Computed values

At the LAK level, LiBaTlSb2 (space group I-4m2) (remark: doubtful: it includes the strain energy of another functional's geometry) shows a formation energy per atom of -0.55 eV atom⁻¹.
At the DFT (r2SCAN) level, Mo₄CuPt₃ (space group Amm2) shows a formation energy per atom of -0.20 eV atom⁻¹.
According to DFT (r2SCAN), thortveitite-type Cr₂P₂O₇ (remark: not the ground state) has a formation energy per atom of -2.25 eV atom⁻¹.
At the PET-MAD-S 1.6 (machine-learned potential) level, LaGaAsF (space group P4/nmm) shows a formation energy per atom of -1.91 eV atom⁻¹.
According to DFT (LDA), Pb₄SnS₃Te₂ (space group Imm2) has a formation energy per atom of -0.45 eV atom⁻¹.
According to DFT (LDA), PbSi5C6 (space group C222) has a formation energy per atom of 0.09 eV atom⁻¹.
At the RPA@PBEsol level, NiZn₂ (space group P3̄m1) (remark: doubtful: it includes the strain energy of another functional's geometry) shows a formation energy per atom of -0.08 eV atom⁻¹.
According to MACE-MPA-0 (machine-learned potential), MoCu₂Al (space group P4mm) has a formation energy per atom of -0.04 eV atom⁻¹.
According to DFT-PBEsol, Mg₄Cu₃In (space group P4/mmm) has a formation energy per atom of -0.04 eV atom⁻¹.
According to DFT (r2SCAN), AgH₃N₃C₃O₃Cl (space group R3m) has a formation energy per atom of -0.65 eV atom⁻¹.
At the r2SCAN+rVV10 level, Y3InN (space group Pm-3m) shows a formation energy per atom of -1.24 eV atom⁻¹.
At the hybrid DFT (HSE06) level, ordered Sn₀.₂₅Si₀.₇₅ (space group C2/m) shows a formation energy per atom of 0.13 eV atom⁻¹.
According to DFT (LDA), RhCu (space group I4₁/amd) (remark: doubtful: it includes the strain energy of another functional's geometry) has a formation energy per atom of 0.10 eV atom⁻¹.
At the hybrid DFT (HSE06) level, Pt₂CdAl (space group P4/mmm) (remark: doubtful: it includes the strain energy of another functional's geometry) shows a formation energy per atom of -0.91 eV atom⁻¹.
At the DFT-PBEsol level, LaZrNi₄Ga₂ (space group P6̄m2) shows a formation energy per atom of -0.53 eV atom⁻¹.
At the PET-OMat-S (machine-learned potential) level, BeAg₂SnSe₄ (space group I4̄2m) shows a formation energy per atom of -0.35 eV atom⁻¹.